Calculations on Rh3La5 in I-4 with r²SCAN, from the Fermi surface yield an average plasma frequency of 1.05 eV.